{"formula": "Cd4HgS4Te", "sg": "Imm2", "case": "-2% biaxial strain in the (001) plane", "xc": "Stillinger-Weber (force field)", "lowest optical phonon frequency at Γ (imaginary shown as negative) [1/cm]": 49.90}
{"formula": "orthorhombic tridymite (silicon(IV) oxide)", "sg": "C2221", "case": "under biaxial strain of +2% in the (100) plane, other dimensions fixed", "xc": "r2SCAN meta-GGA", "strain energy per atom [meV atom⁻¹]": 3.815, "⟨σ_∥⟩ (tension positive) [GPa]": 2.048}
{"formula": "In3GaSe2S2", "sg": "R3m", "case": "under biaxial strain of +2% in the (0001) plane, other dimensions fixed", "xc": "PET-OMat-S+D3(BJ) (machine-learned potential)", "remark": "without LO-TO splitting", "highest-frequency Γ mode without LO–TO splitting [1/cm]": 271}
{"formula": "YSbO3", "sg": "R3m", "xc": "DFT-LDA", "electron band mass [mₑ]": 0.70}